Simulation summary

Compound, Case, Method, Result
ZnO, "pair made of an Ag substitutional on Zn and the Li interstitial, charge +1, Cs symmetry, local vibrational mode: the 3rd highest of 5, in a phonon gap", r²SCAN, polar angle θ of the displacement relative to c (defect Li) 25 degrees
4H-SiC, "pair made of a Si-on-C antisite and a Si-on-C antisite, 4H polytype, charge 0, Cs symmetry, local vibrational mode: the 4th highest of 5, in a phonon gap", r²SCAN, polar angle θ of the displacement relative to c (defect Si) 28 degrees